Simulation summary

Crystal  Space group  Case  Functional  Computed smallest direct gap [eV]
SeTe7W4  P3m1, no. 156  -  HSE06  0.831
AlB5P6  Cm, no. 8  uniaxially strained by -0.8% along [100]  r2SCAN  1.648
SnSi3O8  C2  +1.5% uniaxial strain along [010]  PBE  3.596
As3InS3Se3  R3m, no. 160  -  PBE+D3(BJ)  0.218